Calculations on Ba3Fe2O7 (I4/mmm) with r2SCAN+U yield a log moment slope with log volume of 0.21 and a hydrostatic bulk modulus of 115 GPa.